Simulation summary

When CsRbLi4AsP in Pmm2, No. 25 is calculated with WC (remark: doubtful: it includes the strain energy of another functional's geometry), the energy of mixing from CsRbLi4As2 and CsRbLi4P2 in the Pmm2 structure is 1.925 meV/atom.